Computed values

## bismuth in place of an titanium atom in amorphous TiB<sub>2</sub>, averaged over the different sites
r²SCAN results
remark: not checked against measurements; a learned potential made the glass; some hops differ from the host atom's; sites were chosen for an easy hop of the host's atom
binding energy of the solute–V_Ti pair at neighbouring sites (positive = bound): 1.17 eV